[SevenNet-l3i5 (machine-learned potential)] orthorhombic Co2 Mn1 Pb3 (space group Cmmm, #65), at the lattice parameters of MnCo2Sn3: lowest q = 0 optical phonon frequency ν_opt (minus sign if imaginary) = 26.90 cm^-1